Relaxed structures from a DFT study of these cases:
- the reaction Zr* + PEt3(g) → Zr(PEt3)* at a top Zr atom (originally bonded to 6 F; already out on the surface, 6.4 Å from its lattice site) on fluorinated monoclinic ZrO2(-111), with 18.0 F per nm²
- the reaction Zr(PEt3)* + 4 F* → Zr vacancy + ZrF4(PEt3)(g) at a top Zr atom (originally bonded to 6 F; already out on the surface, 6.4 Å from its lattice site) on fluorinated monoclinic ZrO2(-111), with 18.0 F per nm²
- the reaction Zr* + 4 F* → Zr vacancy + ZrF4(g) at a top Zr atom (originally bonded to 6 F; already out on the surface, 6.4 Å from its lattice site) on fluorinated monoclinic ZrO2(-111), with 18.0 F per nm²
- the reaction Zr* + 4 F* + PEt3(g) → Zr vacancy + ZrF4(PEt3)(g) at a top Zr atom (originally bonded to 6 F; already out on the surface, 6.4 Å from its lattice site) on fluorinated monoclinic ZrO2(-111), with 18.0 F per nm²
- a top Zr atom (originally bonded to 6 F; already out on the surface, 6.4 Å from its lattice site) carrying 1 PEt3 on fluorinated monoclinic ZrO2(-111), with 18.0 F per nm²

They can include metastable forms and reference structures, such as a clean host or a free molecule. Learned potentials proposed many of the starting structures, and made any amorphous part.

A slab (C6F48H15O48PZr36), relaxed in r2SCAN+rVV10 with the first 48 atoms held:
154
Lattice="11.9703 0 0 -4.9808 11.1149 0 0 0 30" pbc="T T F"
F 9.416 1.998 6.005
F 3.769 5.708 6.004
F -1.879 9.416 6
F 6.556 1.361 6.582
F 0.907 5.067 6.582
F 7.224 8.771 6.582
F 2.499 2.951 6.812
F 8.819 6.657 6.812
F 3.168 10.36 6.813
F -0.054 2.424 6.918
F 6.268 6.127 6.92
F 0.618 9.832 6.919
F 1.662 0.015 7.116
F 7.983 3.722 7.116
F 2.332 7.427 7.116
F 10.669 0.321 7.457
F 5.018 4.027 7.457
F -0.633 7.733 7.457
Zr 9.733 2.516 7.792
Zr 4.082 6.221 7.793
Zr -1.568 9.925 7.79
O 4.276 0.652 7.855
O -1.375 4.358 7.854
O 4.945 8.062 7.856
Zr 6.382 0.217 8.083
Zr 0.73 3.923 8.081
Zr 7.05 7.628 8.082
Zr 3.832 2.529 8.253
Zr -1.818 6.235 8.253
Zr 4.502 9.94 8.254
F 8.421 0.907 8.529
F 2.77 4.612 8.528
F -2.88 8.319 8.529
Zr 0.496 0.382 8.725
Zr 6.815 4.087 8.724
Zr 1.165 7.793 8.724
F 1.828 2.098 8.913
F 8.149 5.802 8.914
F 2.499 9.507 8.915
O 5.924 2.207 8.965
O 0.273 5.912 8.964
O 6.593 9.617 8.966
O -0.662 2.122 9.224
O 5.658 5.827 9.225
O 0.008 9.533 9.225
O 8.57 3.279 9.473
O 2.92 6.984 9.473
O -2.73 10.69 9.473
O 3.831 2.957 10.231
O -1.806 6.634 10.204
O 4.53 10.406 10.172
O 6.65 0.278 10.531
O 7.338 7.62 10.511
O 1.017 3.917 10.575
O 0.228 0.307 10.824
O 6.554 4.004 10.823
O 0.885 7.691 10.843
Zr 6.227 9.407 11.097
Zr 5.513 2.055 11.165
Zr -0.067 5.729 11.16
O 4.92 7.857 11.223
O 4.241 0.461 11.297
Zr -0.259 2.347 11.308
Zr 6.022 6.063 11.347
Zr 0.376 9.782 11.347
O -1.386 4.154 11.359
Zr 8.624 3.568 11.474
Zr -2.697 10.963 11.543
O 9.74 1.757 11.587
O 4.08 5.426 11.603
Zr 2.959 7.242 11.555
O -1.58 9.141 11.581
Zr 8.416 0.169 11.706
Zr -2.874 7.571 11.755
Zr 2.787 3.851 11.893
O 2.42 9.342 11.994
O 8.077 5.583 12.107
O 1.773 1.861 12.154
O -3.998 9.374 12.322
O 7.358 2.032 12.386
O 1.696 5.67 12.386
O 5.13 10.288 12.6
O -1.18 6.64 12.673
O 4.527 2.91 12.761
F -0.165 2.641 13.386
O 6.033 6.428 13.425
O 0.452 10.135 13.423
O 3.443 7.665 13.581
F 8.926 3.792 13.66
O -2.279 11.074 13.657
O 8.077 0.029 13.845
O -3.247 7.46 13.895
O 2.358 3.666 14.023
F 0.838 7.552 14.011
Zr 2.197 9.241 14.139
O 0.178 0.081 14.198
Zr 7.678 5.558 14.221
Zr 1.486 1.647 14.319
F -0.092 5.068 14.348
O 6.584 3.813 14.456
Zr 5.2 10.839 14.513
Zr 7.781 2.079 14.573
Zr -1.205 6.977 14.65
F 6.216 8.832 14.584
Zr -3.581 9.465 14.613
O 9.826 1.684 14.713
F 5.786 1.345 14.788
Zr 4.57 3.479 14.804
Zr 1.817 5.591 14.921
O 3.979 5.373 15.002
Zr 4.814 7.211 15.143
O -1.512 8.938 15.079
Zr -0.678 10.792 15.151
F 3.405 1.772 15.287
F 3.96 9.382 15.437
F -2.542 5.674 15.491
F 6.658 6.252 15.834
F 2.611 7.309 15.84
F 1.146 9.759 15.803
F -2.934 11.06 15.929
F 0.239 2.192 15.966
F 0.128 6.636 16.147
F 8.621 3.352 16.199
F 8.05 1.037 16.346
F 7.987 8.727 16.335
F 1.786 4.543 16.495
F 10.7 0.08 16.563
F 5.059 3.237 16.65
Zr 10.191 2.121 16.74
F 4.485 0.07 17.009
F 4.933 7.623 17.01
F -1.151 3.495 17.898
H 2.791 10.527 18.086
H 4.38 9.811 18.166
H 7.012 2.752 18.307
H 0.39 0.491 18.684
C 3.648 10.378 18.747
H 6.342 1.229 18.868
P 9.343 0.919 19.035
H 6.64 10.079 19.149
C 6.827 2.149 19.196
C 6.946 11.057 19.523
H 2.831 8.644 19.709
H 6.116 2.695 19.816
C 8.113 1.884 19.978
C 3.247 9.609 20.001
C 10.765 0.703 20.163
H 8.604 2.823 20.25
H -4.228 10.903 20.252
H 11.078 1.71 20.457
H 2.486 10.137 20.579
H 4.101 9.415 20.651
H 7.912 1.347 20.91
H 10.412 0.2 21.068

A slab (C6F48H15O48PZr36), relaxed in r2SCAN+rVV10 with the first 48 atoms held:
154
Lattice="11.9703 0 0 -4.9808 11.1149 0 0 0 30" pbc="T T F"
F 9.416 1.998 6.005
F 3.769 5.708 6.004
F -1.879 9.416 6
F 6.556 1.361 6.582
F 0.907 5.067 6.582
F 7.224 8.771 6.582
F 2.499 2.951 6.812
F 8.819 6.657 6.812
F 3.168 10.36 6.813
F -0.054 2.424 6.918
F 6.268 6.127 6.92
F 0.618 9.832 6.919
F 1.662 0.015 7.116
F 7.983 3.722 7.116
F 2.332 7.427 7.116
F 10.669 0.321 7.457
F 5.018 4.027 7.457
F -0.633 7.733 7.457
Zr 9.733 2.516 7.792
Zr 4.082 6.221 7.793
Zr -1.568 9.925 7.79
O 4.276 0.652 7.855
O -1.375 4.358 7.854
O 4.945 8.062 7.856
Zr 6.382 0.217 8.083
Zr 0.73 3.923 8.081
Zr 7.05 7.628 8.082
Zr 3.832 2.529 8.253
Zr -1.818 6.235 8.253
Zr 4.502 9.94 8.254
F 8.421 0.907 8.529
F 2.77 4.612 8.528
F -2.88 8.319 8.529
Zr 0.496 0.382 8.725
Zr 6.815 4.087 8.724
Zr 1.165 7.793 8.724
F 1.828 2.098 8.913
F 8.149 5.802 8.914
F 2.499 9.507 8.915
O 5.924 2.207 8.965
O 0.273 5.912 8.964
O 6.593 9.617 8.966
O -0.662 2.122 9.224
O 5.658 5.827 9.225
O 0.008 9.533 9.225
O 8.57 3.279 9.473
O 2.92 6.984 9.473
O -2.73 10.69 9.473
O 3.826 2.967 10.218
O -1.802 6.641 10.203
O 4.531 10.403 10.194
O 6.643 0.246 10.513
O 1.008 3.915 10.541
O 7.344 7.65 10.511
O 0.226 0.296 10.829
O 6.551 4.012 10.836
O 0.892 7.708 10.838
Zr -0.06 5.716 11.144
Zr 6.218 9.418 11.117
Zr 5.512 2.053 11.151
O 4.922 7.87 11.225
O 4.238 0.458 11.314
Zr -0.263 2.354 11.292
Zr 6.031 6.067 11.319
Zr 0.383 9.781 11.337
O -1.378 4.15 11.369
Zr 2.953 7.23 11.53
Zr -2.69 10.97 11.53
O 9.737 1.74 11.616
Zr 8.62 3.567 11.552
O 4.086 5.438 11.576
O -1.583 9.143 11.569
Zr 8.419 0.173 11.729
Zr -2.863 7.561 11.75
Zr 2.799 3.863 11.876
O 2.439 9.349 12.019
O 1.765 1.886 12.115
O 8.081 5.623 12.072
O 7.301 1.973 12.319
O 1.699 5.672 12.315
O -3.991 9.371 12.36
O 4.505 2.921 12.743
O -1.159 6.637 12.677
O 5.158 10.302 12.685
F -0.261 2.527 13.392
O 6.012 6.39 13.399
O 0.462 10.092 13.426
O 3.472 7.646 13.56
O 8.782 3.726 13.684
O -2.302 11.006 13.655
O 8.126 0.071 13.932
O -3.236 7.426 13.916
O 2.36 3.696 14.041
F 0.894 7.511 14.081
Zr 2.218 9.241 14.128
Zr 7.734 5.461 14.182
O 0.205 0.05 14.319
Zr 1.471 1.689 14.294
F -0.035 5.046 14.345
Zr 7.751 2.159 14.515
Zr -3.519 9.443 14.536
O 6.487 3.844 14.587
F 6.28 8.799 14.568
Zr 5.259 10.823 14.617
F 5.71 1.348 14.672
Zr -1.187 6.904 14.651
Zr 4.527 3.412 14.839
F 9.826 1.636 14.995
O 3.991 5.35 15.033
Zr 4.849 7.134 14.982
Zr 1.831 5.548 15.064
O -1.482 8.863 15.072
Zr -0.661 10.758 15.143
F 3.371 1.675 15.248
F 3.991 9.322 15.398
F 9.421 5.622 15.524
F 6.687 6.273 15.793
F 1.176 9.746 15.799
F 0.704 2.279 15.936
F 2.711 7.278 15.888
F -2.79 10.808 15.997
F 0.141 6.575 16.191
F 7.689 1.987 16.413
F 7.913 8.705 16.458
F 5.897 10.499 16.638
F 4.773 3.202 16.723
F 1.889 4.6 16.681
F 4.564 0.106 16.981
F 5.171 7.808 16.983
H 2.132 1.183 17.778
Zr 6.515 9.004 18.041
H -1.667 9.586 18.129
H -0.327 1.622 18.311
H 0.691 3.032 18.542
C 1.75 1.177 18.798
C 0.487 2.029 18.914
F 7.29 7.558 18.996
C -1.92 9.665 19.188
F 5.322 9.696 19.344
P -3.516 10.551 19.265
H 2.546 1.565 19.441
H -2.126 8.648 19.536
H 4.46 0.167 19.558
H 0.145 2.108 19.947
H 0.12 9.679 19.876
C -0.771 10.302 19.962
H -1.005 10.405 21.024
C -3.943 10.652 21.048
H 0.057 0.016 21.099
H 7.28 8.625 21.324
H 1.754 0.221 21.515
H -2.994 8.824 21.756
C -3.971 9.31 21.771
H 7.718 9.455 22.815

A slab (C6F48H15O48PZr36), relaxed in r2SCAN+rVV10 with the first 48 atoms held:
154
Lattice="11.9703 0 0 -4.9808 11.1149 0 0 0 30" pbc="T T F"
F 9.416 1.998 6.005
F 3.769 5.708 6.004
F -1.879 9.416 6
F 6.556 1.361 6.582
F 0.907 5.067 6.582
F 7.224 8.771 6.582
F 2.499 2.951 6.812
F 8.819 6.657 6.812
F 3.168 10.36 6.813
F -0.054 2.424 6.918
F 6.268 6.127 6.92
F 0.618 9.832 6.919
F 1.662 0.015 7.116
F 7.983 3.722 7.116
F 2.332 7.427 7.116
F 10.669 0.321 7.457
F 5.018 4.027 7.457
F -0.633 7.733 7.457
Zr 9.733 2.516 7.792
Zr 4.082 6.221 7.793
Zr -1.568 9.925 7.79
O 4.276 0.652 7.855
O -1.375 4.358 7.854
O 4.945 8.062 7.856
Zr 6.382 0.217 8.083
Zr 0.73 3.923 8.081
Zr 7.05 7.628 8.082
Zr 3.832 2.529 8.253
Zr -1.818 6.235 8.253
Zr 4.502 9.94 8.254
F 8.421 0.907 8.529
F 2.77 4.612 8.528
F -2.88 8.319 8.529
Zr 0.496 0.382 8.725
Zr 6.815 4.087 8.724
Zr 1.165 7.793 8.724
F 1.828 2.098 8.913
F 8.149 5.802 8.914
F 2.499 9.507 8.915
O 5.924 2.207 8.965
O 0.273 5.912 8.964
O 6.593 9.617 8.966
O -0.662 2.122 9.224
O 5.658 5.827 9.225
O 0.008 9.533 9.225
O 8.57 3.279 9.473
O 2.92 6.984 9.473
O -2.73 10.69 9.473
O 3.828 2.943 10.207
O -1.818 6.654 10.202
O 4.527 10.384 10.204
O 6.656 0.235 10.504
O 0.974 3.878 10.505
O 7.35 7.651 10.541
O 0.238 0.302 10.833
O 6.554 3.997 10.829
O 0.877 7.729 10.83
Zr 5.555 2.014 11.086
Zr -0.089 5.717 11.124
Zr 6.223 9.421 11.137
O 4.243 0.472 11.318
Zr -0.29 2.342 11.29
Zr 6.026 6.06 11.334
O 4.943 7.86 11.278
O -1.394 4.137 11.377
Zr 0.385 9.775 11.357
O 4.078 5.427 11.531
Zr 2.943 7.228 11.535
Zr -2.681 10.963 11.544
O 9.718 1.738 11.605
Zr 8.607 3.561 11.559
O -1.581 9.149 11.599
Zr 8.436 0.145 11.765
Zr 2.754 3.906 11.795
Zr -2.873 7.562 11.784
O 2.442 9.331 12.034
O 8.064 5.619 12.093
O 1.757 1.894 12.152
O 1.684 5.674 12.154
O 7.288 1.946 12.34
O -3.982 9.398 12.394
O 4.575 2.996 12.665
O -1.186 6.593 12.678
O 5.194 10.341 12.69
F -0.272 2.502 13.412
O 5.917 6.165 13.448
O 0.471 10.146 13.428
O 3.472 7.579 13.572
O 8.748 3.696 13.689
O -2.282 11.106 13.691
O 2.461 3.731 13.934
O -3.25 7.404 13.93
O 8.135 0.028 13.959
F 0.808 7.591 14.02
Zr 2.187 9.162 14.136
Zr 7.737 5.451 14.214
Zr 1.482 1.712 14.257
F 0.103 5.061 14.316
O 0.222 0.1 14.474
Zr 7.785 2.1 14.533
F 6.186 8.721 14.474
F 5.665 1.378 14.617
Zr 4.583 3.346 14.576
Zr -1.124 6.876 14.647
Zr -3.525 9.431 14.616
Zr 5.244 10.723 14.687
O 6.518 3.778 14.787
F 9.83 1.583 15.033
O -1.48 8.836 15.047
Zr 4.767 6.994 15.053
Zr -0.656 10.731 15.187
F 3.385 1.842 15.384
O 4.009 5.122 15.357
F 3.879 9.235 15.422
Zr 1.795 5.118 15.546
F -2.485 5.567 15.487
F 0.964 2.966 15.775
F 6.703 6.266 15.793
F 2.606 7.044 15.839
F 1.122 9.641 15.81
F -2.656 10.802 16.04
F 0.155 6.405 16.246
F 7.633 1.821 16.422
F 7.804 8.772 16.363
F 5.791 10.341 16.603
F 4.757 0.287 16.919
F 5.096 7.723 16.937
F 2.054 4.637 17.335
H 2.687 10.802 17.616
H 9.837 1.44 17.764
H 2.855 8.352 18.198
Zr 6.446 8.842 18.273
F 7.724 7.429 18.522
H 1.216 8.955 18.468
C 2.737 10.478 18.659
C 2.253 9.036 18.798
C 9.829 1.354 18.854
F -4.4 10.255 18.903
H 7.876 2.28 19.093
H 7.069 0.044 19.216
H 10.864 1.511 19.173
H 9.226 3.403 19.19
P 4.47 10.709 19.219
C 8.897 2.398 19.459
F 5.492 8.023 19.731
H 2.302 8.692 19.832
H 8.879 2.341 20.548
C 4.338 10.616 21.042
H 4.044 9.588 21.267
H 8.507 0.155 21.376
H 6.451 10.287 21.432
H 10.944 0.861 21.551
C 5.646 10.951 21.752
H 5.532 10.844 22.831

A slab (C6F48H15O48PZr36), relaxed in r2SCAN+rVV10 with the first 48 atoms held:
154
Lattice="11.9703 0 0 -4.9808 11.1149 0 0 0 30" pbc="T T F"
F 9.416 1.998 6.005
F 3.769 5.708 6.004
F -1.879 9.416 6
F 6.556 1.361 6.582
F 0.907 5.067 6.582
F 7.224 8.771 6.582
F 2.499 2.951 6.812
F 8.819 6.657 6.812
F 3.168 10.36 6.813
F -0.054 2.424 6.918
F 6.268 6.127 6.92
F 0.618 9.832 6.919
F 1.662 0.015 7.116
F 7.983 3.722 7.116
F 2.332 7.427 7.116
F 10.669 0.321 7.457
F 5.018 4.027 7.457
F -0.633 7.733 7.457
Zr 9.733 2.516 7.792
Zr 4.082 6.221 7.793
Zr -1.568 9.925 7.79
O 4.276 0.652 7.855
O -1.375 4.358 7.854
O 4.945 8.062 7.856
Zr 6.382 0.217 8.083
Zr 0.73 3.923 8.081
Zr 7.05 7.628 8.082
Zr 3.832 2.529 8.253
Zr -1.818 6.235 8.253
Zr 4.502 9.94 8.254
F 8.421 0.907 8.529
F 2.77 4.612 8.528
F -2.88 8.319 8.529
Zr 0.496 0.382 8.725
Zr 6.815 4.087 8.724
Zr 1.165 7.793 8.724
F 1.828 2.098 8.913
F 8.149 5.802 8.914
F 2.499 9.507 8.915
O 5.924 2.207 8.965
O 0.273 5.912 8.964
O 6.593 9.617 8.966
O -0.662 2.122 9.224
O 5.658 5.827 9.225
O 0.008 9.533 9.225
O 8.57 3.279 9.473
O 2.92 6.984 9.473
O -2.73 10.69 9.473
O 3.827 2.943 10.206
O -1.818 6.653 10.202
O 4.527 10.383 10.206
O 6.655 0.234 10.504
O 0.975 3.877 10.504
O 7.349 7.654 10.543
O 0.239 0.302 10.834
O 6.553 3.997 10.829
O 0.876 7.729 10.83
Zr 5.557 2.013 11.085
Zr -0.089 5.716 11.123
Zr 6.219 9.424 11.143
O 4.243 0.473 11.323
Zr -0.29 2.343 11.289
Zr 6.027 6.061 11.33
O 4.942 7.861 11.281
O -1.393 4.137 11.379
Zr 0.385 9.775 11.356
O 4.079 5.427 11.533
Zr 2.941 7.229 11.535
Zr -2.681 10.962 11.545
O 9.719 1.738 11.602
Zr 8.607 3.559 11.559
O -1.583 9.149 11.595
Zr 8.437 0.146 11.769
Zr 2.756 3.907 11.793
Zr -2.873 7.562 11.784
O 2.441 9.332 12.035
O 8.065 5.617 12.088
O 1.756 1.894 12.157
O 1.684 5.673 12.151
O 7.288 1.946 12.338
O -3.98 9.399 12.399
O 4.575 2.996 12.663
O -1.184 6.594 12.677
O 5.194 10.345 12.697
F -0.276 2.5 13.414
O 5.925 6.175 13.445
O 0.464 10.14 13.429
O 3.461 7.573 13.571
O 8.745 3.696 13.689
O -2.29 11.102 13.697
O 2.463 3.734 13.932
O -3.252 7.398 13.928
O 8.128 0.03 13.96
F 0.813 7.583 14.034
Zr 2.181 9.166 14.138
Zr 7.741 5.445 14.209
Zr 1.475 1.712 14.259
F 0.107 5.059 14.308
O 0.221 0.099 14.492
Zr 7.778 2.096 14.541
F 6.203 8.733 14.475
F 5.656 1.374 14.611
Zr 4.579 3.339 14.574
Zr -1.122 6.87 14.647
Zr -3.53 9.426 14.615
Zr 5.236 10.735 14.706
O 6.513 3.775 14.785
F 9.827 1.595 15.019
Zr 4.772 7 15.032
O -1.483 8.826 15.041
Zr -0.661 10.725 15.195
O 4.017 5.123 15.347
F 3.371 1.837 15.383
F 3.88 9.23 15.402
Zr 1.802 5.117 15.537
F -2.489 5.568 15.496
F 0.973 2.985 15.775
F 6.71 6.24 15.799
F 1.116 9.642 15.814
F 2.62 7.039 15.859
F -2.66 10.77 16.049
F 0.158 6.387 16.248
F 7.627 1.804 16.421
F 7.819 8.692 16.371
F 5.758 10.358 16.616
F 4.744 0.307 16.912
F 5.162 7.77 16.875
F 2.1 4.649 17.333
H 5.113 5.067 17.835
H 7.627 5.387 18.103
H 7.163 3.675 18.182
Zr 6.531 8.905 18.237
H 3.171 6.861 18.599
F -4.383 10.444 18.645
C 7.071 4.644 18.675
C 5.601 5.034 18.816
F 7.977 7.803 18.907
F 5.087 9.637 19.283
H 5.061 4.288 19.407
P 5.333 6.691 19.566
C 3.509 6.853 19.641
H 7.553 4.56 19.65
H 2.909 4.796 20.045
H 3.315 7.859 20.021
C 2.751 5.799 20.441
H 1.679 5.997 20.402
H 6.97 6.34 21.252
C 5.887 6.481 21.297
H 3.048 5.802 21.491
H 5.456 5.563 21.708
H 5.976 8.606 21.76
C 5.549 7.689 22.168
H 4.471 7.838 22.246
H 5.941 7.554 23.177
